Simulation summary

Q: What does HSE06 give for schiavinatoite (NbBO4)?
A: The calculated E_g is 4.3 eV.

Task: estimate the HSE06+D3 result for Rb2NaLi4SbTe2 (I4/mmm, No. 139).
Answer: calculated E_g 2.6 eV